tetragonal Mg3ZrIr4 [P4/mmm, #123], ruthenium-for-iridium substitution, 1 in 16 | PBEsol | mean density of states in a window of roughly ±0.4 eV centred on E_F: 0.496 states/eV per atom
monoclinic TaNb7As2P6 [Cm, #8] | rev-vdW-DF2 | mean density of states in a window of roughly ±0.4 eV centred on E_F: 0.266 states/eV per atom
trigonal NbW2S3Se3 [P3m1, #156], neutral missing tungsten atom (site 2 of 2), 36-atom cell | HSE03 (remark: doubtful: the cells may differ in a second way, such as a distortion that only some of them made, so their differences needn't come from the stated change) | mean density of states in a window of roughly ±0.4 eV centred on E_F: 0.388 states/eV per atom
orthorhombic TaMoRhCo [Fmmm, #69] | r2SCAN | mean density of states in a window of roughly ±0.4 eV centred on E_F: 0.799 states/eV per atom | G_Hill: 79.60 GPa | E_VRH: 216.9 GPa | largest normal-mode wavenumber at the simulation cell's Brillouin-zone center: 257.8 cm⁻¹ | Mo2RhCo–Ta2RhCo mixing energy (Pmmm endmembers as reference): -14.55 meV/atom | Poisson's ratio (Voigt–Reuss–Hill average): 0.362
Sc4IrBi2 [I4/mcm] | r2SCAN | mean density of states in a window of roughly ±0.4 eV centred on E_F: 0.652 states/eV per atom
monoclinic Pd2PtNiS8 [C2/m, #12] | rev-vdW-DF2 | mean density of states in a window of roughly ±0.4 eV centred on E_F: 0.216 states/eV per atom | Pt3NiS8–Pd3NiS8 mixing energy (R-3m endmembers as reference): -0.239 meV/atom
Mo3ReS4Se4 [Imm2], Sc substituting for Mo (next to 4 S and 2 Se), 1 in 6 | MS0 (remark: doubtful: the average over energy may be far from the value at the Fermi level itself, and can even change the other way) | mean density of states in a window of roughly ±0.4 eV centred on E_F: 0.205 states/eV per atom
D0c Pt3Al, tungsten-for-platinum substitution (site 1 of 2), 16.7% W | r²SCAN+SOC | mean density of states in a window of roughly ±0.4 eV centred on E_F: 0.766 states/eV per atom